r2SCAN gives Ca2Sr2SiGe [P-4m2, no. 115] an enthalpy of formation of -0.58 eV per atom.
PBEsol+D3(BJ) gives C6H12N4O8Si [P-1, no. 2] (remark: doubtful: it includes the strain energy of another functional's geometry) an enthalpy of formation of -0.43 eV per atom.
r2SCAN predicts that Na2LaScTe4 [P2/m, no. 10] has an enthalpy of formation of -1.52 eV per atom.
RPA@r2SCAN predicts that Ti2S [P6_3/mmc, no. 194] has an enthalpy of formation of -1.12 eV per atom.
SevenNet-l3i5 (machine-learned potential) predicts that Cu3In2 [Fddd, no. 70] has an enthalpy of formation of 0.13 eV per atom.
r2SCAN-L gives MoTlF6 [Fm-3m, no. 225] (remark: doubtful: it includes the strain energy of another functional's geometry) an enthalpy of formation of -2.45 eV per atom.
HSE06 predicts that Cu7Ge [Fm-3m, no. 225] (remark: doubtful: it includes the strain energy of another functional's geometry) has an enthalpy of formation of 0.00 eV per atom.
PET-OMat-S (machine-learned potential) predicts that full-Heusler Mn2VAl has an enthalpy of formation of -0.35 eV per atom.
PET-OMat-S (machine-learned potential) gives Zr2Ru3IrSi2Ge [Amm2, no. 38] an enthalpy of formation of -0.71 eV per atom.
PBEsol predicts that BaSr2O3 [C2/m, no. 12] has an enthalpy of formation of -2.72 eV per atom.
SCAN+rVV10 predicts that SrMgCr2O8 [I-4m2, no. 119] has an enthalpy of formation of -2.30 eV per atom.
PET-OMAD-S+D3(BJ) (machine-learned potential) predicts that W2S3Se [R3m, no. 160] (ordered, space group R3m, 20% unlike pairs) has an enthalpy of formation of -0.91 eV per atom.
LDA predicts that PtCu15 [P-6m2, no. 187] (remark: doubtful: it includes the strain energy of another functional's geometry) has an enthalpy of formation of 0.00 eV per atom.
r2SCAN gives MgGa2HfO6 [R3, no. 146] an enthalpy of formation of -2.78 eV per atom.
HSE06 gives Ti4Ir2Si3Ge [Imma, no. 74] (remark: doubtful: it includes the strain energy of another functional's geometry) an enthalpy of formation of -0.96 eV per atom.
PBEsol gives MnCo5Ga4 [P4/mmm] an enthalpy of formation of -0.27 eV per atom.
PBEsol predicts that Ag2BiSbO4 [C2, no. 5] has an enthalpy of formation of -0.78 eV per atom.
rVV10 gives C4H3As3 [Pc, no. 7] an enthalpy of formation of 0.52 eV per atom.
LDA predicts that BeCdHgTe3 [Cm] (remark: doubtful: it includes the strain energy of another functional's geometry) has an enthalpy of formation of -0.23 eV per atom.
MACE-MPA-0 (machine-learned potential) predicts that NbTa7 [P4/mmm, no. 123] has an enthalpy of formation of 0.00 eV per atom.
PBEsol predicts that Au3Ag4Co2In3 [P3m1] has an enthalpy of formation of 0.15 eV per atom.
SevenNet-0 (machine-learned potential) gives SrPdPO6 [P312, no. 149] an enthalpy of formation of -1.61 eV per atom.
mBEEF predicts that CrFeRhGe [F-43m, no. 216] has an enthalpy of formation of -0.20 eV per atom.
r2SCAN gives CsRbAuBr4 [Pmmm] an enthalpy of formation of -1.36 eV per atom.